Computed values

Compound & Case & Theory & Remark & Effective coordination number of Ni & Mean bond distance of Ni to its bonded neighbours [Å] & Effective coordination number of Hf & Mean bond distance of Hf to its bonded neighbours [Å] & Effective coordination number of Zr & Mean bond distance of Zr to its bonded neighbours [Å] \\
\hline
tetragonal (P42/nmc) Hf₀.₅Zr₀.₅O₂:Ni with Ni at a cation-site fraction of 6.25% and compensating V_O at an O-site fraction of 3.12% & fully relaxed, single Hf₁₅Zr₁₅Ni₂O₆₂ SQS & r2SCAN+rVV10 & the tetragonal cell is distorted, and is tetragonal only on average & 4.9 & 2.036 & 6.5 & 2.125 & 6.8 & 2.156 \\